DFT results

formula  symmetry  system  theory  remark  result
decomposition of adsorbed CH3C to adsorbed CH3 and adsorbed atomic carbon on Al-terminated Al3Ta(110)  -  -  r2SCAN+rVV10//rev-vdW-DF2  the same calculation in rev-vdW-DF2 missed its lab check  activation barrier from the adsorbed reactant 2.05 eV
Si(100) 2×1 with both atoms of every dimer bearing one H, and Br in place of 3.4 H per nm²  -  reaction H(surface) + 1/2 Br2(g) → Br(surface) + 1/2 H2(g), 1.18 nm² cell  RPBE//r2SCAN+rVV10  r2SCAN+rVV10 missed its lab check on metals  mean reaction energy (from zero up to this coverage) -1.16 eV
amorphous SiO2 with 4.1 OH groups/nm²  -  Cl atom (in Cl2Si; bonded to Si; one of 2 alike) of reacted SiCl2 (inserted into a surface Si-O bond), coverage 0.69 per nm²  PBEsol ΔSCF on r2SCAN+rVV10 geometries  not checked against measurements; one small patch, and a learned potential made the glass; the surface is metastable, as it has a lower form; other products may be lower  core-level Cl 2p3/2 binding-energy shift (relative to Cl bonded to Si in gaseous SiCl2) -0.68 eV
wet-etch step in which aqueous OH⁻ breaks the Si-Ge bond of the SiGe cluster model Si(GeH3)2(OH)-GeH3  -  3 further explicit waters, etchant at 1 mol/L, associative path  LC-ωPBE-D3(BJ)/SMD//B3LYP-D4  this method missed its lab check; ωB97M-V's barriers for Ge and SiGe are far above those from measured etch rates  Gibbs energy barrier at 25 °C (largest rise from the reactants or any minimum reached first) 64.4 kJ/mol; log10 of the Eyring rate per bond in s⁻¹ (25 °C, 1 mol/L of etchant) 1.5
amorphous InGaZnO4 of low density (5.24 g/cm³)  -  O atom (bonded to 1 In, 1 Ga and 1 Zn; 3.01 Å from the defect) at an O vacancy holding two H (charge 0; as two H on metals; the missing O was bonded to 2 Ga and 2 Zn; nearest metals Ga at 1.8 Å, Zn at 2.1 Å, Ga at 2.7 Å, Zn at 2.7 Å and Zn at 3.6 Å)  LAK on r2SCAN geometries  such values missed their lab check; a learned potential made the glass; includes a lasting rearrangement of the glass; the sign means little, as η is near 1  quadrupole coupling C_Q of ¹⁷O 3.71 MHz
2H-AlN  -  substitutional platinum on the aluminum site, in its lowest form at each charge  DD-r2SCAN  not checked against measurements  lowest principal value of the elastic dipole (positive if it expands the crystal) (charge -1, Fermi level at the valence band top) 5.7 eV; middle principal value of the elastic dipole (positive if it expands the crystal) (charge -1, Fermi level at the valence band top) 13.8 eV; highest principal value of the elastic dipole (positive if it expands the crystal) (charge -1, Fermi level at the valence band top) 19.0 eV
aqueous [Ru(NH3)4(H2O)2]²⁺  -  octahedral, singlet  ωB97M-V/SMD//B3LYP-D4 with 12 explicit outer waters  -  total intrinsic atomic orbital charge on the outer waters 0.25 e
NH2 substituting for S in freestanding monolayer 2H-WS2  -  -  r2SCAN+rVV10 + SOC  such values missed their lab check  transition level above valence band (+1/0) 0.77 eV; transition level below conduction band (+1/0) 0.95 eV; transition level relative to the vacuum level (+1/0) -4.96 eV; transition level above valence band (0/-1) 1.74 eV; transition level below conduction band (0/-1) -0.03 eV; transition level relative to the vacuum level (0/-1) -3.98 eV
polar orthorhombic (Pca21) HfO2  -  clamped to the polar phase's (011) plane at -1% biaxial strain, in its own lowest orientation  r2SCAN+rVV10  -  volume per cation site 32.73 Å³; mean in-plane stress (positive if tensile) -4.1 GPa
TiI4 on amorphous Al2O3 with 7.2 OH/nm²  -  coverage 0.90 per nm², intact  r2SCAN+rVV10  partly dissociated, with a bond stretched by over 18%; one small patch, and a learned potential made the glass; the surface is metastable, as it has a lower form; a bond of the surface opens  deformation energy of the surface 3.14 eV; deformation energy of the adsorbate 2.41 eV; interaction energy of the deformed adsorbate and surface -7.30 eV; nonlocal dispersion term of the adsorption energy -0.72 eV; zero-point energy change on adsorption 0.01 eV; highest harmonic wavenumber of the adsorbate 322 cm-1
MoO(OH)Cl2(ads) → MoO2Cl2(ads) + H(ads) on hexagonal MoSi2(10-11) (Si termination)  -  -  harmonic transition-state theory on RPBE//rev-vdW-DF2  -  log10 of the forward rate constant in s⁻¹ (200 °C) 6.7; log10 of the forward rate constant in s⁻¹ (300 °C) 7.8; log10 of the forward rate constant in s⁻¹ (400 °C) 8.5; log10 of the backward rate constant in s⁻¹ (300 °C, per site at unit coverages) 1.5
a single Ti adatom on Ru(0001)  -  -  DFT-PBEsol  the same calculation in r2SCAN+rVV10 missed its lab check on metal adatoms  adsorption energy from the free atom (negative if bound) -6.739 eV
gaseous RuF3(OH)  -  name: trifluoro(hydroxo)ruthenium  PBE0-D3(BJ)//ωB97X-D3(BJ)  not checked against measurements; a ground state's spin is unsure  vertical ionization energy 11.68 eV; adiabatic ionization energy 10.55 eV; vertical electron affinity 3.50 eV; adiabatic electron affinity 3.81 eV
gaseous Me2SO2  -  name: dimethyl sulfone  CCSD(T)//ωB97X-D3(BJ)  not checked against measurements; the ion is at best metastable; a dipole-bound anion wouldn't show in this basis  adiabatic electron affinity (the anion is in loosely held pieces) -0.40 eV
CO on bare C54-phase TiSi2(001)  -  coverage 0.64 per nm², intact  RPA@PBEsol//r2SCAN+rVV10  not checked against measurements; the thin slab distorts; the surface is metastable, as it has a lower form  adsorption energy (negative if bound) -1.26 eV
reaction Rh(hfac)* + O* → Rh* + CF3C(O)2CHC(CF3)O* on Rh(111)  -  hfac: hexafluoroacetylacetonate  rev-vdW-DF2  this method puts whole depositions too far uphill  reaction energy (each species adsorbed separately) 0.90 eV
gas-phase dissociation BH2(NEtMe) → BH(NEtMe) + H  -  -  CCSD(T)//ωB97X-D3(BJ)  not checked against measurements  bond dissociation energy at 0 K 4.52 eV
HCO_ads → CH_ads + O_ads on aluminum-terminated theta-phase CuAl2(001)  -  -  harmonic transition-state theory on r2SCAN+rVV10//rev-vdW-DF2  the same calculation in rev-vdW-DF2 missed its lab check on barriers  log10 of the forward rate constant in s⁻¹ (200 °C) 6.0; log10 of the forward rate constant in s⁻¹ (300 °C) 7.2; log10 of the forward rate constant in s⁻¹ (400 °C) 8.1; log10 of the backward rate constant in s⁻¹ (300 °C, per site at unit coverages) -11.6
diffusion of the Ti vacancy along the coincidence interface of C54 TiSi2(001) with Si-terminated 3C-SiC(111)  -  matched at 3:7 surface cells, rotated by 10.7°, SiC strained by 1.6% and 1%, with a the shortest axis and c the longest  DFT-PBEsol  the same calculation in r2SCAN missed its lab check; an idealized interface; may depend on the cell's width  segregation energy from the same defect in bulk TiSi2 (negative if bound) -1.99 eV
3-atom Ir cluster on TiN(111), with a full layer of O in the places of the next N, and H on one O in three  -  unreacted with the surface  r2SCAN+rVV10  this method missed its lab check; rests on an intact structure that is metastable against reacting with the surface; an idealized termination  energy of the heaped or upright form less the flat-lying form -0.89 eV
formation of Ta(CH3)3Cl and HCl from Ta(CH3)3Cl2 and a free H atom via gas-phase abstraction  -  -  r2SCAN-D4 on a saddle from the learned potential OrbMol-v2  not checked against measurements; DFT didn't confirm this saddle; strong spin-orbit coupling is left out  transition-state electronic energy relative to the separated reactants (doublet path) -16.8 kJ/mol
4H-SiC  P63mc  Ni on Si's site, 4H polytype, charge -2, spin 1, on the hexagonal site of Si, about C3v symmetry, nucleus: Si with 4 C at 1.81 to 1.91 Å, 3.05 Å from the atom with the most spin, mean of 3 alike  r2SCAN on HSE06 geometries  -  net spin on the atom (in its Voronoi cell) 0.008 electrons
aqueous cleavage of the Sn-O bond of Sn(OH)3-OIn(OH)2(H2O) (a cluster model of an oxide of In, Ga, Zn or Sn, such as IGZO or ITO) by water  -  3 further explicit waters, in pure water, hydrolysis  ωB97M-V/SMD//B3LYP-D4  this method missed its lab check; the metal has fewer neighbors than in many solids, so may react far more easily than its film; the metal may hold too few waters; ωB97M-V's barriers on metals are below measured ones; forms with a further bridge, which can be much lower, were left out  gas-phase electronic part of the Gibbs energy barrier at 25 °C 59.6 kJ/mol; continuum solvation part of the Gibbs energy barrier at 25 °C -10.1 kJ/mol; zero-point part of the Gibbs energy barrier at 25 °C 0.2 kJ/mol; thermal enthalpy part of the Gibbs energy barrier at 25 °C -2.4 kJ/mol; entropic (-TΔS) part of the Gibbs energy barrier at 25 °C 4.0 kJ/mol
rhombohedral YOF  R-3m  interstitial C  r2SCAN with HSE06 band edges  a lower state may be missing  zero phonon line (electron capture at charge +2) 3.56 eV; relaxation energy (electron capture at charge +2) 1.47 eV; mean phonon energy (electron capture at charge +2) 78 meV; lower bound on the Huang Rhys factor (electron capture at charge +2) 18.9; classical barrier to nonradiative capture (electron capture at charge +2) 0.74 eV; emission width at 300 K (electron capture at charge +2) 0.84 eV
N on O's site in amorphous In-Ga-Zn oxide (In:Ga:Zn = 2:1:1)  -  at an O site originally bonded to Ga at 1.87 Å, In at 2.10 Å, In at 2.25 Å, Fermi level at the conduction band minimum, against ½N2 and ½O2  HISS  a learned potential made the glass; not checked against measurements, and a related check on crystals missed; a single hole may be bound too weakly; one site in one model  formation energy (charge 0) 4.54 eV
β-Si3N4(0001) with 6.0 NH2 and 6.0 NH per nm²  -  band of the rock of CH3 bonded to N (mixed with the rock of CH3 bonded to C; the higher in wavenumber of 2 such; 3 modes per cell) at the reacting site after the step N-H* + Hf(NEtMe)4 → N-Hf(NEtMe)3* + HNEtMe, 1.5 nm² cell  r2SCAN+rVV10  such values missed their lab check in r2SCAN+rVV10; the product may have lower forms  harmonic wavenumber of the band's lowest mode 1223 cm-1; harmonic wavenumber of the band's highest mode 1236 cm-1; harmonic wavenumber (as seen by a field normal to the surface) 1235 cm-1; harmonic wavenumber (as seen by a field parallel to the surface) 1230 cm-1
Ir(CH2CHCH2)(ads) → Ir(ads) + CH2CHCH2(ads) on Ir(211)  -  -  optB88-vdW//rev-vdW-DF2  the same calculation in rev-vdW-DF2 missed its lab check  activation barrier from the adsorbed reactant 1.07 eV
Si-O bond-breaking step in wet etching of SiO2 (modeled by the Si(OH)3-OSi(OH)F2 cluster) by liquid water  -  3 further explicit waters, in pure water, associative path  LC-ωPBE-D3(BJ)/SMD//B3LYP-D4  this method missed its lab check  Gibbs energy barrier at 25 °C (largest rise from the reactants or any minimum reached first) 67.7 kJ/mol; log10 of the Eyring rate per bond in s⁻¹ (25 °C, in pure water) 0.9
elementary step SiH2N(CH3)2* + * → SiHN(CH3)2* + H* on Mo(110)  -  -  harmonic transition-state theory on rev-vdW-DF2  this method missed its lab check on barriers  log10 of the forward rate constant in s⁻¹ (200 °C) 11.9; log10 of the forward rate constant in s⁻¹ (300 °C) 12.2; log10 of the forward rate constant in s⁻¹ (400 °C) 12.4; log10 of the backward rate constant in s⁻¹ (300 °C, per site at unit coverages) 7.5
Hf substituting for one Co atom at a depth of 3.0 Å in Co/Si-terminated CoSi(100)  -  -  r2SCAN+rVV10 on rescaled rev-vdW-DF2 geometries  the same calculation in rev-vdW-DF2 missed its lab check on pure metals; the slab may have a lower magnetic state  segregation energy (from the like site 4.3 Å deep, negative if this site is favored) -1.19 eV
HfF4 (100)  -  reaction Hf* + 4 F* + 3 H2(g) → Hf vacancy + HfH3F(g) + 3 HF(g) at a top Hf atom (originally bonded to 6 F), 1.52 nm² cell  HSE06-D3(BJ)//r2SCAN+rVV10  r2SCAN+rVV10 missed its lab check on which materials etch  overall reaction energy per atom removed 9.62 eV
otherwise hydrogen-covered silicon (110) surface  -  reaction AsH3(g) → AsH2* + H* (dissociative adsorption) at two bonded surface atoms (bare Ge and bare Ge), 1.25 nm² cell  rev-vdW-DF2//r2SCAN+rVV10  not checked against measurements  adsorption energy before reaction (negative if bound) -0.54 eV; reaction energy (from the separated reactants to the product) -1.58 eV